Simulation summary

Task: estimate the r²SCAN result for a Ga atom (with a share of the trapped electrons; neighbours O at 1.88, 1.95 and 1.98 Å; nearest metal Ga at 2.52 Å; 1.64 Å from the defect) at an O vacancy holding one H (charge -1; as H on metal; the missing O was bonded to 2 Ga and 1 Zn; nearest metals Ga at 1.5 Å, Ga at 1.6 Å, Zn at 2.0 Å, Ga at 3.5 Å and Zn at 3.5 Å) in a-In–Ga–Zn–O with cation ratio In:Ga:Zn = 1:3:2 (remark: not checked against measurements; a learned potential made the glass; metals trap two of the electrons, and in HSE06 such forms are almost never as stable as charge +1; without the cell's charged background, about 0.2 eV higher per unit of positive charge; with the core hole its sign may differ).
Answer: Ga 1s binding energy shift without final-state effects, relative to the Ga average in the defect-free film 0.08 eV and defect-induced initial-state shift in the Ga 1s binding energy of the same atom -0.33 eV

Task: estimate the r²SCAN result for a Ga atom (bonded to 4 O; 2.82 Å from the defect) at an O vacancy holding one H (charge +1; as H on metal; the missing O was bonded to 3 Ga; nearest metals Ga at 1.9 Å, Ga at 2.4 Å, Ga at 2.8 Å, Zn at 2.9 Å and Zn at 3.4 Å) in amorphous Ga-Zn mixed oxide with a molar Ga-to-Zn ratio of 1:1 (remark: not checked against measurements; a learned potential made the glass; without the cell's charged background, about 0.2 eV higher per unit of positive charge; with the core hole its sign may differ).
Answer: Ga 1s binding energy shift without final-state effects, relative to the Ga average in the defect-free film 0.12 eV and defect-induced initial-state shift in the Ga 1s binding energy of the same atom -0.07 eV

Task: estimate the r²SCAN result for a Ga atom (bonded to 4 O; 1.76 Å from the defect) at an O vacancy (charge +2; the missing O was bonded to 3 Ga; nearest metals Ga at 1.7 Å, Ga at 2.0 Å, Ga at 2.8 Å, Ga at 3.3 Å and Ga at 3.3 Å) in non-crystalline Ga<sub>2</sub>O<sub>3</sub> (remark: not checked against measurements; a learned potential made the glass; includes a lasting rearrangement of the glass; without the cell's charged background, about 0.2 eV higher per unit of positive charge; with the core hole its sign may differ).
Answer: Ga 1s binding energy shift without final-state effects, relative to the Ga average in the defect-free film 0.34 eV and defect-induced initial-state shift in the Ga 1s binding energy of the same atom 0.23 eV

Q: What does r²SCAN give for a Ga atom (bonded to 6 O; 3.88 Å from the defect) at an O vacancy holding two H (charge 0; as two H on metals; the missing O was bonded to 4 In; nearest metals In at 2.2 Å, In at 2.2 Å, In at 2.2 Å, In at 2.4 Å and In at 3.7 Å) in amorphous In-Ga mixed oxide with a molar In-to-Ga ratio of 3:1 (remark: not checked against measurements; a learned potential made the glass; with the core hole its sign may differ)?
A: The Ga 1s binding energy shift without final-state effects, relative to the Ga average in the defect-free film is 0.28 eV and the defect-induced initial-state shift in the Ga 1s binding energy of the same atom is 0.01 eV.